DFT results

vdW-DF gives strontium calcium thallium arsenide (Sr₂CaTl₂As₄) (No. 12) a N(E) within ~0.2 eV of EF of 0.102 states/eV per atom.
r²SCAN predicts that Sn3Se4 (C2/m) (-2% biaxial strain in the (001) plane) has a maximum distance from Se to its first-shell neighbors of 3.024 Å and an out-of-plane strain normal to (001) of 2.354 %.